ordered Ga0.5Al0.5N in Pmmn, (100) biaxial strain, ε = -3% / r²SCAN / strain energy E_s: 34.80 meV/atom / average in-plane stress (tensile positive): -21.72 GPa
AgHg2InS4 in I-42m, uniaxial strain ε = +2% along [001] / r2SCAN+SOC / strain energy E_s: 0.748 meV/atom / σ (uniaxial, tension positive): 0.491 GPa
TiZrSnS6 in Cm, under biaxial strain of +1.6% in the (001) plane, other dimensions fixed / r2SCAN+D3(BJ) / strain energy E_s: 3.624 meV/atom / average in-plane stress (tensile positive): 1.592 GPa
Ba2OTe in P4/nmm, [001]–[100] shear strain: +1.5% / PBEsol / strain energy E_s: 0.225 meV/atom / shear component of the stress tensor: 0.155 GPa
Y2CS in R3m, (11-20) biaxial strain, ε = -2.25% / MS1 / strain energy E_s: 15.11 meV/atom / average in-plane stress (tensile positive): -5.573 GPa
ordered HgSi0.25Ge0.75Te in P3m1, (0001) biaxial strain, ε = -2.25% / LDA (remark: doubtful) / strain energy E_s: 5.308 meV/atom
chalcopyrite zinc tin phosphide in I-42d, (100) biaxial strain, ε = +0.8% / PET-OMat-S+D3(BJ) (machine-learned potential) / strain energy E_s: 0.941 meV/atom / average in-plane stress (tensile positive): 0.812 GPa
MnP-type PdSi in Pnma, -1.2% biaxial strain in the (100) plane / r²SCAN (remark: doubtful) / strain energy E_s: 3.772 meV/atom
RbTlPdF3Br in Pm, (001) biaxial strain, ε = -1% / r²SCAN / strain energy E_s: 0.688 meV/atom / average in-plane stress (tensile positive): -0.498 GPa
ordered InAs0.8Sb0.2 in I-4, [001]–[110] shear strain: +1.2% / GFN1-xTB (tight binding) / strain energy E_s: 0.213 meV/atom / shear component of the stress tensor: 0.196 GPa
SnPS3 in R-3, -3% uniaxial strain along [11-20] / LDA (remark: doubtful: the cells may differ in a second way, such as a distortion that only some of them made, so their differences needn't come from the stated change) / strain energy E_s: -0.319 meV/atom / σ (uniaxial, tension positive): 0.160 GPa
rutile tin dioxide, -3% [001] uniaxial strain, lateral dimensions fixed / PBEsol / strain energy E_s: 15.33 meV/atom / σ (uniaxial, tension positive): -13.39 GPa
ordered BeZn0.5Hg0.5S2 in P-42m, under biaxial strain of +1% in the (001) plane, other dimensions fixed / PBEsol / strain energy E_s: 1.896 meV/atom / average in-plane stress (tensile positive): 1.669 GPa
Cu2O in Pn-3m, +0.75% uniaxial strain along [111] / LDA+U / strain energy E_s: 0.027 meV/atom / σ (uniaxial, tension positive): 0.078 GPa
rocksalt gallium nitride, (111) biaxial strain, ε = -3% / r²SCAN / strain energy E_s: 34.97 meV/atom / average in-plane stress (tensile positive): -21.08 GPa
Sn2GeSe3 in P3m1, -0.8% biaxial strain in the (11-20) plane / r²SCAN / strain energy E_s: 0.758 meV/atom / average in-plane stress (tensile positive): -0.533 GPa